DFT results

The reaction O-H* + TaCl5 → O-TaCl4* + HCl at a full inhibitor layer of (dimethylamino)trimethylsilane (bound by SiMe3(NMe2) + H* → SiC3H9* + C2H7N; 2.8 per nm²), less one molecule per cell, on amorphous SiO2 with 4.1 OH per nm² (1.45 nm² cell, gas at 10 Pa) was studied in transition-state theory on r2SCAN+rVV10 (remark: not checked against measurements; one patch of a glass that a learned potential made; the slab has a lower form; with estimated vibrations), where its log10 k_des (k_des in s⁻¹) for the gaseous product at 400 °C equals 11.5 and its log10 of the reactive sticking probability at 400 °C equals -4.4.

Within transition-state theory on HSE06-D3(BJ)//r2SCAN+rVV10, the reaction C3H7Cl2Si* + H2 → C3H8Cl2Si + H* at a full inhibitor layer of trichloro(propyl)silane (bound by Si(nPr)Cl3 + H* → SiC3H7Cl2* + HCl; 2.6 per nm²) on a-Si₃N₄ with 4.3 NH₂/nm² and 4.3 NH/nm² (at a gas pressure of 10 Pa, in a 1.16 nm² simulation cell) (remark: r2SCAN+rVV10 missed its lab check on layers' densities and losses; its edge-sharing tetrahedra may be unusually reactive; one patch of a glass that a learned potential made; the slab has a lower form) is found to have a log10 k_des (k_des in s⁻¹) for the gaseous product at 250 °C of 12.4.